Calculated properties

Calculations on Mg2In2La2PtLi [P1] with MACE-MPA-0 (machine-learned potential) (remark: doubtful: the cell and its end members may not have kept one structure) yield a mixing enthalpy with respect to Amm2 Mg₄La₂PtLi and Amm2 In₄La₂PtLi of -49.13 meV atom⁻¹.